Compound & System & Functional & Closest N(ads)–Mo(surf) contact [Å] & Closest O(ads)–Mo(surf) contact [Å] & N–O bond length in the adsorbate [Å] \\
\hline
NO adsorbed on C6H6-precovered Mo(110) with 1.7 C6H6 per nm² & cell cross-section 1.75 nm^2 & rev-vdW-DF2 & 1.99 & 2.07 & 1.47 \\